1. rhombohedral GeTe in R3m, polar rhombohedral structure, in biaxial tension in (0001), equal strains in the plane, free along its normal: r2SCAN (remark: not checked against measurements; approximate; only a few wavevectors were tested) critical true stress σ_c (elastic instability occurs first) 2.47 GPa, critical biaxial engineering strain ε_c for the first instability 2.9 %